{"formula": "silver dicyanamide", "sg": "P2₁/m", "xc": "DFT (r2SCAN)", "ε_elec from r2SCAN": 3.85}
{"formula": "Rb₄CaO₃", "sg": "Cc", "xc": "DFT (r2SCAN)", "ε_elec from r2SCAN": 3.17}